Calculated properties

Task: estimate the DD-r2SCANH result for Ca2PN3 in Cmce.
Answer: offset of the lowest direct gap above the band gap computed with DD-r²SCANH 0.04 eV

Task: estimate the DD-r2SCANH with spin-orbit coupling result for CuAlTeSe in Cc.
Answer: offset of the lowest direct gap above the band gap computed with DD-r²SCANH 0.00 eV

Q: What does DD-r2SCANH with spin-orbit coupling give for Sr2Zr7O16 in R-3, #148?
A: The offset of the lowest direct gap above the band gap computed with DD-r²SCANH is 0.17 eV.

Q: What does DD-r2SCANH with spin-orbit coupling give for SrPb3O4 in P-62c, #190?
A: The offset of the lowest direct gap above the band gap computed with DD-r²SCANH is 0.00 eV.

Q: What does DD-r2SCANH with spin-orbit coupling give for thortveitite-type calcium pyroarsenate?
A: The offset of the lowest direct gap above the band gap computed with DD-r²SCANH is 0.00 eV.

Q: What does DD-r2SCANH with spin-orbit coupling give for YSc5N6 in C2/m, #12?
A: The offset of the lowest direct gap above the band gap computed with DD-r²SCANH is 0.83 eV.

Task: estimate the DD-r2SCANH with spin-orbit coupling result for La2Pd2O7 in Fd-3m, #227.
Answer: offset of the lowest direct gap above the band gap computed with DD-r²SCANH 0.43 eV

Q: What does DD-r2SCANH with spin-orbit coupling give for NbO2F in Cc?
A: The offset of the lowest direct gap above the band gap computed with DD-r²SCANH is 0.00 eV.

Task: estimate the DD-r2SCANH with spin-orbit coupling result for CdAlSbS in Pca21, #29.
Answer: offset of the lowest direct gap above the band gap computed with DD-r²SCANH 0.00 eV

Task: estimate the DD-r2SCANH with spin-orbit coupling result for α-zirconium tungstate.
Answer: offset of the lowest direct gap above the band gap computed with DD-r²SCANH 0.07 eV

Q: What does DD-r2SCANH with spin-orbit coupling give for AgCd2GaTe4 in I-4?
A: The offset of the lowest direct gap above the band gap computed with DD-r²SCANH is 0.00 eV.

Q: What does DD-r2SCANH give for white P in P-1?
A: The offset of the lowest direct gap above the band gap computed with DD-r²SCANH is 0.03 eV.

Q: What does DD-r2SCANH with spin-orbit coupling give for Cu2InGaS4 in I-4?
A: The offset of the lowest direct gap above the band gap computed with DD-r²SCANH is 0.00 eV.

Q: What does DD-r2SCANH with spin-orbit coupling give for cubic strontium zirconate?
A: The offset of the lowest direct gap above the band gap computed with DD-r²SCANH is 0.36 eV.

Q: What does DD-r2SCANH give for orthorhombic praseodymium gallate (remark: 4f levels left out)?
A: The offset of the lowest direct gap above the band gap computed with DD-r²SCANH is 0.04 eV.

Task: estimate the DD-r2SCANH with spin-orbit coupling result for ordered Cd0.2Zn0.8Se in I-4, #82.
Answer: offset of the lowest direct gap above the band gap computed with DD-r²SCANH 0.00 eV

Task: estimate the DD-r2SCANH with spin-orbit coupling result for Ba2MgUO6 in Fm-3m, #225.
Answer: offset of the lowest direct gap above the band gap computed with DD-r²SCANH 0.01 eV

Task: estimate the DD-r2SCANH with spin-orbit coupling result for NaCaLuF6 in P3, #143.
Answer: offset of the lowest direct gap above the band gap computed with DD-r²SCANH 0.00 eV

Task: estimate the DD-r2SCANH with spin-orbit coupling result for TiSn4O10 in P-1, #2.
Answer: offset of the lowest direct gap above the band gap computed with DD-r²SCANH 0.00 eV

Task: estimate the DD-r2SCANH with spin-orbit coupling result for Ba5Si2N6 in P212121.
Answer: offset of the lowest direct gap above the band gap computed with DD-r²SCANH 0.06 eV

Task: estimate the DD-r2SCANH with spin-orbit coupling result for NaHg2O2I in P6222, #180.
Answer: offset of the lowest direct gap above the band gap computed with DD-r²SCANH 0.33 eV

Q: What does DD-r2SCANH with spin-orbit coupling give for ordered In0.5Ga0.5Br2 in P2/c, #13?
A: The offset of the lowest direct gap above the band gap computed with DD-r²SCANH is 0.10 eV.

Q: What does DD-r2SCANH with spin-orbit coupling give for cesium trivanadate (CsV3O8) in P21/m, #11?
A: The offset of the lowest direct gap above the band gap computed with DD-r²SCANH is 0.12 eV.

Task: estimate the DD-r2SCANH with spin-orbit coupling result for Sr5Nb4O15 in P-3c1, #165.
Answer: offset of the lowest direct gap above the band gap computed with DD-r²SCANH 0.02 eV